Computed values

At the DFT-PBEsol level, the band of the bend of OH bonded to Si (mixed with the Si-O stretch of OH bonded to Si; motion of the slab's own bonds; the 3rd highest in wavenumber of 3 such; 2 modes per cell) at the reacting site before the step Zr-O-H* + HfCl4 → Zr-O-HfCl3* + HCl (earlier: ZrCl4 binds at O-H and loses Cl as HCl, then H2O replaces the grafted group's Cl with OH, releasing HCl (three times)) on α-cristobalite SiO2(101) with 4.9 single silanols per nm² (1.6 nm² cell) (remark: not checked against measurements; rough, from few k-points) shows an infrared band strength per cell, summed over the two in-plane axes of 100 km/mol.